Computed values

With LDA, we obtain for the Cu₃Ni₂Y₂(100) surface in C2/m (8.8 Å thick) a density of states N(E) averaged over approximately E_F ± 0.2 eV of 0.600 states/eV per atom.